Computed values

- rhombohedral potassium magnesium antimonide (KMg₄Sb₃) in R3̄m: PET-MAD-S 1.6+D3(BJ) (machine-learned potential) c44 23.27 GPa, Poisson's ratio ν_H in the Hill approximation 0.225, v_L (polycrystal) 4.144 km s⁻¹, v_t (polycrystal) 2.469 km s⁻¹, Debye temperature (elastic) 263.6 K
- rhombohedral lead cadmium tin sulfide (Pb₂CdSn₂S₅) in R3̄m: PET-OMat-S (machine-learned potential) c44 14.07 GPa, Poisson's ratio ν_H in the Hill approximation 0.424, v_L (polycrystal) 3.302 km s⁻¹, v_t (polycrystal) 1.201 km s⁻¹, Debye temperature (elastic) 139.0 K